Formula, System, Method, Remark, Result
reaction MoH2Cp2* → MoHCp2* + H* on Mo(110), -, harmonic transition-state theory on RPBE//rev-vdW-DF2, it probably has a faster way to split, log10 of the reaction probability per gas-surface collision at 300 °C 0.0
dissociation of adsorbed Ru(CH2CHCHCH2)(CO)3 into adsorbed Ru(CH2CHCHCH)(CO)3 and H on NH-precovered Ru(0001) (7.5 NH per nm²), supercell area of 1.59 nm², harmonic transition-state theory on optB88-vdW//rev-vdW-DF2, "the same calculation in rev-vdW-DF2 missed its lab check on clean surfaces' barriers; the layer has a lower arrangement that the search missed; may be too fast, as any rise to the separated fragments isn't counted", "base-10 logarithm of the reaction probability per incident gas molecule at 300 °C, if not blocked by the layer 0.0"
reaction N2H4* → 2 NH2* on Rh(211) precovered with 1.7 (MeCp) per nm², supercell area of 1.78 nm², harmonic transition-state theory on rev-vdW-DF2, this method missed its lab check on clean surfaces' barriers; the layer has a lower arrangement that the search missed; any barrier to entering the layer is left out, "base-10 logarithm of the reaction probability per incident gas molecule at 300 °C, if not blocked by the layer 0.0"
reaction Ir(MeCp)(cod)* → Ir(MeCp)* + cod* on Ir(211) precovered with 1.1 (MeCp) per nm², "1.82 nm² cell, cod: 1,5-cyclooctadiene", harmonic transition-state theory on r2SCAN+rVV10//rev-vdW-DF2, "the same calculation in rev-vdW-DF2 missed its lab check on clean surfaces' barriers; DFT didn't follow the whole path; may be too fast, as any rise to the separated fragments isn't counted", "base-10 logarithm of the reaction probability per incident gas molecule at 300 °C, if not blocked by the layer 0.0"